compound	symmetry	functional	mass that the first step takes up as Ni [%]
Ti8C5	R-3m	r²SCAN	5.3